Simulation summary

Q: What does HSE06 give for the (001) NiCu surface (I4$_1$/amd) (15.7 Å thick film)?
A: The net spin moment is 0.42 μB per atom.